amorphous InGaZnO4, O atom (bonded to 1 Ga and 3 Zn; 3.77 Å from the defect) at an O vacancy (charge 0; the missing O was bonded to 2 In, 1 Ga and 1 Zn; nearest metals In at 1.8 Å, Zn at 1.9 Å, Ga at 2.2 Å, In at 2.7 Å and Zn at 3.2 Å) by LAK on r²SCAN geometries (remark: such values missed their lab check; a learned potential made the glass) -> ¹⁷O quadrupolar coupling constant C_Q 4.61 MHz
gaseous Ni(CO)2(PF3), name: dicarbonyl(trifluorophosphine)nickel by ωB97M-V//ωB97X-D3(BJ) (remark: not checked against measurements; the double hybrid and the other functionals disagree) -> vertical ionization potential 8.36 eV, AIE 7.64 eV
clean Si(001)-(2×1), reaction GeH4(g) → GeH3* + H* (dissociative adsorption) at neighbouring atoms of two dimers in one row (bare Ge and bare Ge), slab model with a 2.36 nm² lateral cell by transition-state theory on r²SCAN+rVV10 (remark: this method missed its lab check on barriers; a state with two lone dangling bonds may have a lower, spin-polarized form) -> log10 of the rate in s⁻¹ per unoccupied site for gas-phase reactant at 1 Torr crossing the barrier at 400 °C 1.4, log10 of the rate in s⁻¹ per unoccupied site for gas-phase reactant at 1 Torr crossing the barrier at 600 °C 1.8, log10 of the rate in s⁻¹ per unoccupied site for gas-phase reactant at 1 Torr crossing the barrier at 800 °C 2.1, log10 of the rate in s⁻¹ per unoccupied site for gas-phase reactant at 1 Torr crossing the barrier at 1000 °C 2.3, log10 of the surface reaction rate constant in s⁻¹, starting from the adsorbed state, at 400 °C 8.0, log10 of the surface reaction rate constant in s⁻¹, starting from the adsorbed state, at 600 °C 8.8
CoSi2, A step (close-packed, with a square microfacet) on the (111) surface, fluorite structure, unreconstructed, terrace ending in a whole Si-Co-Si layer, one layer high, from the vicinal (223) surface with terraces 15.2 Å wide, second lowest-energy edge termination in PBEsol at midway chemical potentials, whose least coordinated atom is Si with 5 neighbours, stoichiometric by GGA-PBEsol (remark: the same calculation in r2SCAN+rVV10 missed its lab check) -> formation energy per step-edge period 1203 meV, step formation energy β per unit length 320.1 meV/Å
aqueous [SnF3(H2O)3]⁺/[SnF3]⁻ redox couple (2 e⁻, 3 H2O released on reduction) by ωB97M-V/C-PCM//B3LYP-D4 with no outer waters and a literature proton hydration energy (remark: the same calculation in ωB97M-V/SMD missed its lab check) -> E⁰ vs. standard hydrogen electrode 0.75 V
the reaction CH3CCH3* → CH3CCH2* + H* on Si-terminated tetragonal WSi2(112) by RPBE//rev-vdW-DF2 -> intrinsic activation energy of the surface step, from the adsorbed reactant 0.73 eV
Σ11 (77-1)/(-5-57)[1-10] asymmetric tilt grain boundary in diamond-cubic Ge by r²SCAN (remark: not checked against measurements) -> bulk W_sep on the GB planes 2.37 J/m^2
Hf0.5Zr0.5O2 in the monoclinic P21/c phase, La substituting on 6.25% of cation sites and F on 3.12% of anion sites, relaxed lattice parameters and positions (zero stress), one Hf15Zr15La2O62F2 SQS, no configurational averaging by r²SCAN+rVV10 -> monoclinic angle β 98.8 degrees, volume per cation 35.53 Å3
SiMe3(NEt2) adsorbed on Ru(0001), with a full layer of H in fcc hollows, coverage 0.99 per nm², reacted: SiC7H20N (with H from the surface, unbound) by rev-vdW-DF2 (remark: not checked against measurements; other products may be lower) -> reactive adsorption energy from the gas (negative if exothermic) -0.68 eV
excess Co atom in a SiC:H dielectric with 42% H, average of the lowest-energy sites of the cells by DD-PBE0 on r²SCAN geometries (remark: not checked against measurements; the glass is a bond-switching model) -> E(0/-) - E_VBM 2.80 eV
wurtzite GaN (P63mc, #186), As–P defect pair (AsN–PN), charge 0, atom: Ga with 2 N at 1.91 Å, 1 P at 2.20 Å and 1 As at 2.25 Å, 2.2 Å from the defect by r²SCAN -> ground-state q_Bader(Ga) 1.21 e, shift in the QTAIM atomic charge of Ga from its value in the defect-free crystal -0.40 e
C2H2 adsorbed on Rh(111) by rev-vdW-DF2 -> ΔZPVE on adsorption 0.07 eV, net Bader charge of the adsorbate -0.29 e, ΔΦ upon adsorption (1 adsorbate per 1.01 nm²) -0.37 eV, highest harmonic vibrational frequency of the adsorbate 3025 cm^-1
clean RuAl(110) slab, etch step HCl(g) → Cl (on 2 Ru) + H (on 2 Ru) (HCl breaking its H-Cl bond), periodic surface cell, 1.00 nm² in area by rev-vdW-DF2//r²SCAN+rVV10 (remark: not checked against measurements; its electronic state is in doubt; r2SCAN+rVV10's magnetism here may be an artefact) -> pre-reaction adsorption energy, negative for a bound state -0.41 eV
perovskite (SrHfO3)_8 cell with Sc occupying 1 and Nb occupying 1 of the Hf positions, lowest-energy config. found, stress = 0, SG P-1, pseudocubic a ≤ b ≤ c by r²SCAN+rVV10 (remark: not checked against measurements) -> cell length a 4.060 Å, unit-cell edge length b 4.064 Å, c-axis length 4.065 Å, volume per formula unit 67.07 Å3, mean metal–anion–metal bridging angle between octahedra 158.3 degrees, largest deviation of α, β or γ from 90° 0.2 degrees
orthorhombic NiSi(100) (Pnma, #62), outer planes as cut: Si/Si/Ni/Ni at depths of 0.0/0.7/1.6/1.7 Å, axes: 5.2 × 3.4 × 5.6 Å by rev-vdW-DF2 (remark: not checked against measurements) -> surface energy per unit area (at mid-range chemical potentials) 2.3 J/m^2, surface energy per unit area (Si-poor limit) 2.5 J/m^2, surface energy per unit area (Si-rich limit) 2.1 J/m^2
isolated slab with 8 metal-atom layers built from bulk ferroelectric Pca21 Hf0.5Zr0.5O2 in the (011) orientation, polar axis c, Hf and Zr in alternate planes, at +1.5% biaxial strain, bare, faces named by its polarization as cut by r²SCAN+rVV10 (remark: not checked against measurements; the film left that phase as it relaxed, and what it became depends on the search) -> slab excess energy over the equally strained bulk, divided by the combined area of both faces 1.692 J/m^2, relative energy (unstrained monoclinic P21/c bulk taken as zero) 565.6 meV per cation, E_vac(P+ face) − E_vac(P− face) 0.01 eV
Si(100)-(2×1):Cl with one Cl per dimer Si atom, recoil ejection of Cl from the surface, kick 50° from the outward normal at a random open azimuth to the Cl atom, which has 1 Cl-Si bond to the surface and is outermost, 1.18 nm² cell at 0 K, one trajectory after a recoil of 5.899 eV by r²SCAN molecular dynamics -> potential energy change ΔV at 193.04 fs along the trajectory 4.35 eV
gas-phase dissociative ionization e⁻ + InMe2(NHMe) → InMe2 + NHMe⁺ (rearranged) + 2 e⁻ by CCSD(T)//ωB97X-D3(BJ) (remark: not checked against measurements) -> thermochemical reaction threshold ΔE(0 K) 8.98 eV
the gas-phase dissociative electron attachment e⁻ + Ti(CF3)(OMe)3 → Ti(OMe)3 + CF3⁻ by ωB97M-V//ωB97X-D3(BJ) (remark: not checked against measurements) -> thermochemical reaction threshold ΔE(0 K) 0.75 eV
β-Si3N4 (P63/m, #176), C–Mg defect pair (CSi–MgSi), charge 0, C1 symmetry, local vibrational mode: the highest of 4 found about its light atoms, mainly a stretch of N-C by RPBE at r²SCAN's lattice (remark: further local modes may be missing) -> harmonic frequency 1451 cm^-1
the gas-phase ion-pair formation e⁻ + SrCl → Sr⁺ + Cl⁻ + e⁻ by PBE0-D3(BJ)//ωB97X-D3(BJ) (remark: not checked against measurements) -> thermochemical reaction threshold ΔE(0 K) 6.45 eV
H-loss channel giving C2HF⁻ in DEA to gaseous CH2=CF, parent molecule: 1-fluorovinyl radical by ωB97M-V//ωB97X-D3(BJ) (remark: not checked against measurements) -> thermochemical reaction threshold ΔE(0 K) 2.43 eV
SiO2 on 4H-SiC(11-20), Si atom (bonded to 4 O at 1.61 to 1.62 Å; 3.6 Å from the defect's centre; 3.3 Å into the amorphous SiO2 from the interface) at interstitial C (charge 0; 4.7 Å into the amorphous SiO2 from the interface) in a stack by HSE06 ΔSCF (remark: atoms' shifts narrowly missed their lab check; one small model of the interface; the frozen core made Si's shifts 12% too large in test molecules; includes this model's interface dipole) -> Si 2p CLS vs. the mean BE inside defect-free 4H-SiC 2.48 eV
surface of amorphous Al2O3, initially clean, with HF adsorbed at an areal density of 7.2 nm⁻², periodic surface cell, 1.11 nm² in area by r²SCAN+rVV10 (remark: a rebuilt layer, which a real surface needn't reach; one patch of a glass that a learned potential made) -> mean net atomic charge (Bader) before modification, surface Al that gains 1 added F neighbours 2.57 e, final-state mean Bader charge of surface aluminum bonded to 1 added F 2.60 e, mean Al–O back-bond length before modification, for back bonds that stay intact, surface Al bonded to 1 of the added F 1.772 Å, ⟨d(Al–O)⟩ of the intact back bonds after modification for surface Al bonded to 1 of the added F atoms 1.807 Å